{"compound": "La2PtO4", "space_group": "I4/mmm", "method": "r2SCAN+rVV10", "density ρ [g cm⁻³]": 8.61, "signed distance to the hull of all other phases (positive above) [meV/atom]": 78, "crystal binding energy relative to isolated atoms [eV/atom]": 6.53}
{"compound": "Al3Si (aluminum silicide)", "space_group": "Pm-3m, No. 221", "method": "r2SCAN+rVV10", "density ρ [g cm⁻³]": 2.97, "signed distance to the hull of all other phases (positive above) [meV/atom]": 146, "crystal binding energy relative to isolated atoms [eV/atom]": 3.87, "density of states at the Fermi level [per eV per atom]": 0.36}
{"compound": "BiAsTe3", "space_group": "P2_1/m, No. 11", "method": "r2SCAN+rVV10", "density ρ [g cm⁻³]": 6.74, "signed distance to the hull of all other phases (positive above) [meV/atom]": 56, "crystal binding energy relative to isolated atoms [eV/atom]": 2.70}
{"compound": "L21 Co2ZrAl", "method": "DFT (r2SCAN)", "density ρ [g cm⁻³]": 6.98, "signed distance to the hull of all other phases (positive above) [meV/atom]": -86, "crystal binding energy relative to isolated atoms [eV/atom]": 5.20, "density of states at the Fermi level [per eV per atom]": 0.24}
{"compound": "Hf4TiN4", "space_group": "I4/m", "method": "DFT (r2SCAN)", "density ρ [g cm⁻³]": 12.14, "signed distance to the hull of all other phases (positive above) [meV/atom]": 52, "crystal binding energy relative to isolated atoms [eV/atom]": 7.24, "density of states at the Fermi level [per eV per atom]": 0.38}
{"compound": "In3Te2", "space_group": "R-3m", "method": "DFT (r2SCAN)", "density ρ [g cm⁻³]": 6.40, "signed distance to the hull of all other phases (positive above) [meV/atom]": 37, "crystal binding energy relative to isolated atoms [eV/atom]": 2.69, "density of states at the Fermi level [per eV per atom]": 0.34}
{"compound": "Sr5Ge2N6", "space_group": "C2/c", "method": "DFT (r2SCAN)", "density ρ [g cm⁻³]": 4.87, "signed distance to the hull of all other phases (positive above) [meV/atom]": -21, "crystal binding energy relative to isolated atoms [eV/atom]": 4.29}
{"compound": "Li-Sr-Bi compound Li2SrBi2", "space_group": "P4/nmm, No. 129", "method": "r2SCAN+rVV10", "density ρ [g cm⁻³]": 6.49, "signed distance to the hull of all other phases (positive above) [meV/atom]": 10, "crystal binding energy relative to isolated atoms [eV/atom]": 2.82, "density of states at the Fermi level [per eV per atom]": 0.27}
{"compound": "rock-salt PbSe", "space_group": "Fm-3m", "method": "r2SCAN+rVV10", "density ρ [g cm⁻³]": 8.21, "signed distance to the hull of all other phases (positive above) [meV/atom]": -358, "crystal binding energy relative to isolated atoms [eV/atom]": 3.57, "observed": "density 8.27 g/cm³ (theoretical (fully dense) density), cohesive energy 523 kJ/mol (heats of formation)"}
{"compound": "BiSb3Te3", "space_group": "R3m, No. 160", "method": "r2SCAN+rVV10", "density ρ [g cm⁻³]": 6.90, "signed distance to the hull of all other phases (positive above) [meV/atom]": 13, "crystal binding energy relative to isolated atoms [eV/atom]": 2.77}
{"compound": "Ti3GeO8", "space_group": "C222, No. 21", "method": "r2SCAN+rVV10", "density ρ [g cm⁻³]": 4.29, "signed distance to the hull of all other phases (positive above) [meV/atom]": 39, "crystal binding energy relative to isolated atoms [eV/atom]": 6.44}
{"compound": "O1-lithium titanium disulfide", "method": "DFT (r2SCAN)", "density ρ [g cm⁻³]": 3.06, "signed distance to the hull of all other phases (positive above) [meV/atom]": -31, "crystal binding energy relative to isolated atoms [eV/atom]": 4.68, "density of states at the Fermi level [per eV per atom]": 0.31}
{"compound": "W2Mn3Si", "space_group": "P63/mmc", "method": "DFT (r2SCAN)", "density ρ [g cm⁻³]": 12.23, "signed distance to the hull of all other phases (positive above) [meV/atom]": 48, "crystal binding energy relative to isolated atoms [eV/atom]": 5.19, "density of states at the Fermi level [per eV per atom]": 0.45}
{"compound": "Y3C (yttrium carbide)", "space_group": "C2/m, No. 12", "method": "rev-vdW-DF2", "density ρ [g cm⁻³]": 4.64, "signed distance to the hull of all other phases (positive above) [meV/atom]": 46, "density of states at the Fermi level [per eV per atom]": 1.45}
{"compound": "La2NiN3 (lanthanum nickel nitride)", "space_group": "Immm, No. 71", "method": "DFT (r2SCAN)", "density ρ [g cm⁻³]": 7.12, "signed distance to the hull of all other phases (positive above) [meV/atom]": 23, "crystal binding energy relative to isolated atoms [eV/atom]": 5.50, "density of states at the Fermi level [per eV per atom]": 0.23}
{"compound": "InGa2Te3 (indium gallium telluride)", "space_group": "C2/m, No. 12", "method": "r2SCAN+rVV10", "density ρ [g cm⁻³]": 5.48, "signed distance to the hull of all other phases (positive above) [meV/atom]": 18, "crystal binding energy relative to isolated atoms [eV/atom]": 3.11}
{"compound": "cobalt", "space_group": "P4_132, No. 213", "method": "DFT (r2SCAN)", "density ρ [g cm⁻³]": 8.97, "signed distance to the hull of all other phases (positive above) [meV/atom]": 60, "crystal binding energy relative to isolated atoms [eV/atom]": 4.67, "density of states at the Fermi level [per eV per atom]": 0.71, "observed": "Co (P63/mmc): cohesive energy 101.6 kcal/mol (300 K, heat of atomization); Co (hexagonal, P63/mmc): density 8.9 g/cm³ (298 K)"}
{"compound": "Hg3In4S", "space_group": "Cmmm", "method": "r2SCAN+rVV10", "density ρ [g cm⁻³]": 9.05, "signed distance to the hull of all other phases (positive above) [meV/atom]": 28, "crystal binding energy relative to isolated atoms [eV/atom]": 2.15, "density of states at the Fermi level [per eV per atom]": 0.29}
{"compound": "strontium orthogermanate", "space_group": "P2_1/c, No. 14", "method": "DFT (r2SCAN)", "density ρ [g cm⁻³]": 4.96, "signed distance to the hull of all other phases (positive above) [meV/atom]": -51, "crystal binding energy relative to isolated atoms [eV/atom]": 5.44}
{"compound": "TaNb4Se2S2", "space_group": "C2/m, No. 12", "method": "DFT (r2SCAN)", "density ρ [g cm⁻³]": 7.93, "signed distance to the hull of all other phases (positive above) [meV/atom]": 40, "crystal binding energy relative to isolated atoms [eV/atom]": 5.85, "density of states at the Fermi level [per eV per atom]": 0.45}
{"compound": "Zr6AlO (zirconium aluminum oxide)", "space_group": "R-3, No. 148", "method": "DFT (r2SCAN)", "density ρ [g cm⁻³]": 6.18, "signed distance to the hull of all other phases (positive above) [meV/atom]": 89, "crystal binding energy relative to isolated atoms [eV/atom]": 5.90, "density of states at the Fermi level [per eV per atom]": 0.87}
{"compound": "pilsenite (Bi4Te3)", "space_group": "R-3m, No. 166", "method": "optB86b-vdW", "density ρ [g cm⁻³]": 8.36, "signed distance to the hull of all other phases (positive above) [meV/atom]": -10, "density of states at the Fermi level [per eV per atom]": 0.02, "observed": "density 8.45 g/cm³ (pilsenite)"}
{"compound": "Bi4Te3S3", "space_group": "R3m, No. 160", "method": "vdW-DF-cx", "density ρ [g cm⁻³]": 7.40, "signed distance to the hull of all other phases (positive above) [meV/atom]": 12}
{"compound": "VOF2", "space_group": "Cc", "method": "r2SCAN+U", "density ρ [g cm⁻³]": 3.46, "signed distance to the hull of all other phases (positive above) [meV/atom]": 30, "observed": "VOF2 (phase not stated): density 3.396 g/cm³ (293 K, pycnometry)"}
{"compound": "La3S4 (lanthanum sulfide)", "space_group": "I-43d, No. 220", "method": "DFT (r2SCAN)", "density ρ [g cm⁻³]": 5.39, "signed distance to the hull of all other phases (positive above) [meV/atom]": 25, "crystal binding energy relative to isolated atoms [eV/atom]": 5.84, "density of states at the Fermi level [per eV per atom]": 0.94, "observed": "density 5.44 g/cm³ (x-ray), cohesive energy 971.2 kcal/mol"}
{"compound": "CuInTe2", "space_group": "I-42d", "method": "r2SCAN+rVV10", "density ρ [g cm⁻³]": 6.03, "signed distance to the hull of all other phases (positive above) [meV/atom]": -29, "crystal binding energy relative to isolated atoms [eV/atom]": 3.26, "observed": "density 6.02 g/cm³ (chalcopyrite), cohesive energy 2.78 eV per atom (mass spectrometry)"}
{"compound": "SrCu2As2 (strontium copper arsenide)", "space_group": "I4/mmm, No. 139", "method": "DFT (PBEsol)", "density ρ [g cm⁻³]": 6.58, "signed distance to the hull of all other phases (positive above) [meV/atom]": 24, "density of states at the Fermi level [per eV per atom]": 0.40}
{"compound": "LaCo2Ge2 (lanthanum cobalt germanide)", "space_group": "I4/mmm, No. 139", "method": "DFT (r2SCAN)", "density ρ [g cm⁻³]": 7.69, "signed distance to the hull of all other phases (positive above) [meV/atom]": -13, "crystal binding energy relative to isolated atoms [eV/atom]": 4.75, "density of states at the Fermi level [per eV per atom]": 0.64}
{"compound": "BaAlO(BO3)", "space_group": "Cccm, No. 66", "method": "DFT (r2SCAN)", "density ρ [g cm⁻³]": 3.60, "signed distance to the hull of all other phases (positive above) [meV/atom]": 15, "crystal binding energy relative to isolated atoms [eV/atom]": 6.41}
{"compound": "Mg2SnGeP4", "space_group": "I-4, No. 82", "method": "DFT (r2SCAN)", "density ρ [g cm⁻³]": 3.21, "signed distance to the hull of all other phases (positive above) [meV/atom]": 7, "crystal binding energy relative to isolated atoms [eV/atom]": 3.42}
{"compound": "La(CN2)Cl", "space_group": "P2_1/m, No. 11", "method": "DFT (r2SCAN)", "density ρ [g cm⁻³]": 4.43, "signed distance to the hull of all other phases (positive above) [meV/atom]": -48, "crystal binding energy relative to isolated atoms [eV/atom]": 5.95}
{"compound": "Ac2TeSe", "space_group": "R-3m, No. 166", "method": "r2SCAN+rVV10", "density ρ [g cm⁻³]": 8.04, "signed distance to the hull of all other phases (positive above) [meV/atom]": -2, "crystal binding energy relative to isolated atoms [eV/atom]": 5.19, "density of states at the Fermi level [per eV per atom]": 0.39}